Calculations on Ba₄ZnTiTa₂O₁₂ (I4₁/amd) with DFT-HSE06 yield a calculated band gap with spin-orbit coupling of 3.72 eV.